hexagonal MgMn2Te3 (space group P63/mcm)
functional: r2SCAN+rVV10
magnetic moment per atom: 0.0 μB per atom

hexagonal B6Hf2Ta (space group P63/mmc)
functional: r²SCAN
magnetic moment per atom: 0.0 μB per atom